Crystal & Space group & Case & Theory & Remark & Result \\
\hline
AlN (aluminum nitride) & - & sulfur at the nitrogen position (S$_{\mathrm{N}}$), charge 0, spin 1/2, about Cs symmetry, nucleus: Al with 4 N at 1.90 to 1.93 Å, 2.66 Å from the atom with the most spin, mean of 2 alike & r2SCAN on HSE06 geometries & - & quadrupole coupling eQVzz/h of ²⁷Al 2.05 MHz; net spin on the atom (in its Voronoi cell) 0.112 electrons \\
interstitial H in amorphous In-Ga-Sn-O with an In:Ga:Sn atomic ratio of 4:1:1 & - & averaged over O sites coordinated by 1 In, 1 Ga and 1 Sn & r2SCAN meta-GGA & a learned potential made the glass; not checked against measurements & energy relative to the average O site (charge +1) 0.02 eV \\
MoN (molybdenum nitride) & No. 62 & He bound to the N vacancy, 4 Mo and 3 N around the helium atom & r2SCAN+rVV10 on rescaled r2SCAN geometries & not checked against measurements & binding energy of interstitial He to the vacancy (positive if they attract, without zero-point energy) 0.72 eV; binding energy of interstitial He to the vacancy (positive if they attract, with zero-point energy from r2SCAN) 0.77 eV \\
displacement of H$_2$O from [Rh(NH$_3$)$_2$(H$_2$O)$_4$]³⁺ by NH$_3$ to form [Rh(NH$_3$)$_3$(H$_2$O)$_3$]³⁺ in aqueous solution & - & - & PBE0-D3(BJ)/SMD//B3LYP-D4 with 12 explicit outer waters & the same calculation in ωB97M-V/SMD missed its lab check; the method's mean absolute error on like measurements is 3.3 log units & log10 of the binding constant at 25 °C 9.1 \\
a shorted capacitor of wurtzite Al0.67Sc0.33N (0001) between Ti-ended TiN(111) electrodes & - & 8 cation planes thick, ordered alloy with zigzag chains of the rarer cation, rock-salt TiN strained to fit the film, single domain, with Y in place of all the outermost cations at its top interface & RPBE on r2SCAN+rVV10 geometries & not checked against measurements; the electrode is strained by up to 5.6%; an interface reacted & energy difference between the polarities (polarized up minus down) 0.62 J/m² \\
diamond (Fd-3m) with Tl on 1.56% of the C sites (2.8×10²¹ cm⁻³) & - & periodic array of neutral dopants, at the undoped r2SCAN lattice, no spin-orbit coupling & LAK on r2SCAN geometries & not checked against measurements; the valence band edge is ill-defined & calculated mean energy of the second-lowest minority-spin impurity band in the gap (above the valence band edge) 1.38 eV; calculated bottom of the second-lowest minority-spin impurity band in the gap (above the valence band edge) 1.24 eV; calculated top of the second-lowest minority-spin impurity band in the gap (above the valence band edge) 1.66 eV; filling of the second-lowest minority-spin impurity band in the gap 52 %; share on Tl of the second-lowest minority-spin impurity band in the gap 27 %; share on Tl's neighbors of the second-lowest minority-spin impurity band in the gap 37 % \\
monoclinic HfO$_2$ & - & silicon–tungsten complex (Si$_{\mathrm{Hf}}$–W$_{\mathrm{Hf}}$), net magnetization 1 μB (q = +1), 2 μB (q = 0), metastable geometry for q = +1 & HSE06 hybrid DFT & the carrier changes its orbital on the way; the host also self-traps holes; such barriers missed their lab check, and real ones can be far lower & Marcus capture barrier (hole capture at charge 0) 1.61 eV \\
amorphous In2O3 & - & In atom (with a share of the trapped electrons; neighbours O at 2.06, 2.24, 2.24 and 2.38 Å; nearest metal In at 3.19 Å; 3.72 Å from the defect) at interstitial H (charge -1; as a hydroxyl; nearest metals In at 2.6 Å, In at 2.7 Å, In at 2.7 Å, In at 2.8 Å and In at 2.9 Å) & r2SCAN meta-GGA & not checked against measurements; a learned potential made the glass; it may ionize in a larger cell; metals trap two of the electrons, and in HSE06 such forms are almost never as stable as charge +1; includes a lasting rearrangement of the glass; without the cell's charged background, about 0.2 eV higher per unit of positive charge; with the core hole its sign may differ & initial-state In 1s binding-energy shift (relative to its element's mean in the defect-free film) 0.49 eV; initial-state In 1s binding-energy shift (relative to the same atom without the defect) 0.33 eV \\